DFT results

compound	symmetry	case	method	remark	surface energy γ [J/m^2]
MoP2Zr	P-6m2	(11-20) slab, 6.6 Å thick	DFT (PBE)	doubtful: it includes the strain energy of another functional's geometry	2.1